formula; system; method; d⊥ from the sheet mid-plane [Å]; net Bader charge of Pb [e]; Hirshfeld moment on Pb [Bohr magnetons]; net magnetic moment (spin) [Bohr magnetons]; r_min(Pb–Mo) [Å]; sheet deformation energy [eV]
one lead atom on an unsupported 1H-MoSe2 monolayer with two neighbouring columns of selenium removed; at the transition state for passing through; r2SCAN+rVV10; 0.88; -0.05; 0.01; 0.0; 2.60; 2.80